Calculated properties

At the r²SCAN+U level, Mn₂CuO₅ (C2/c) shows a magnetic moment per atom of 0.62 μB per atom.

At the r²SCAN level, Zn₂AgSr₃Ba₃ (P6̄2m) shows a magnetic moment per atom of 0.03 μB per atom.

According to r²SCAN+rVV10, TiU₂Rb₃S₆ (C2/m) has a magnetic moment per atom of 0.58 μB per atom.

At the r²SCAN level, MnVTa (Cmcm) shows a magnetic moment per atom of 0.00 μB per atom.

At the r²SCAN level, Ga₂PtIrFe₂Ti₂ (P4̄m2) shows a magnetic moment per atom of 0.00 μB per atom.

According to r²SCAN, AuV (C2/m) has a magnetic moment per atom of 0.00 μB per atom.

At the r²SCAN level, Pd₂Co (Immm) shows a magnetic moment per atom of 0.91 μB per atom.

At the r²SCAN+U+rVV10 level, Sn₂MnCsCl₈ (P1̄) shows a magnetic moment per atom of 0.33 μB per atom.

According to r²SCAN, RhFeZr₂ (Fm3̄m) has a magnetic moment per atom of 0.27 μB per atom.

At the r²SCAN+rVV10 level, Bi₄Au₃Gd₃ (I4̄3d) shows a magnetic moment per atom of 0.00 μB per atom.

According to r²SCAN, NiCr₄V₅ (P4/mmm) has a magnetic moment per atom of 0.06 μB per atom.

At the r²SCAN+rVV10 level, CrInTe₂ (P3̄m1) shows a magnetic moment per atom of 0.00 μB per atom.

At the r²SCAN level, InPtCoZr (F4̄3m) shows a magnetic moment per atom of 0.00 μB per atom.

At the r²SCAN+U level, FeK₃Te₂O₉ (P3̄m1) shows a magnetic moment per atom of 0.00 μB per atom.

At the r²SCAN+rVV10 level, C₁₆H₃₂CoN₆O₁₄ (P1̄) shows a magnetic moment per atom of 0.04 μB per atom.

At the r²SCAN level, Al₂Co₇La₃ (R3̄m) shows a magnetic moment per atom of 0.00 μB per atom.

At the r²SCAN level, Ba₇IrB₆O₁₈ (R3̄) shows a magnetic moment per atom of 0.03 μB per atom.

At the r²SCAN level, PdCo₂Hf₃ (P4/mmm) shows a magnetic moment per atom of 0.00 μB per atom.

According to r²SCAN+rVV10, Np₂RbCl₇ (Cmmm) has a magnetic moment per atom of 0.80 μB per atom.

At the r²SCAN level, Np₂CsF₈ (C2/m) shows a magnetic moment per atom of 0.64 μB per atom.

According to r²SCAN, Hf5TiIn6 (Immm) has a magnetic moment per atom of 0.00 μB per atom.

According to r²SCAN, Pt₁₄FeTi (P4/mmm) has a magnetic moment per atom of 0.35 μB per atom.

At the r²SCAN level, La2Ni3Ga (P63/mmc) shows a magnetic moment per atom of 0.05 μB per atom.

According to r²SCAN+U, CoNi₂Na₃O₆ (C2/m) has a magnetic moment per atom of 0.00 μB per atom.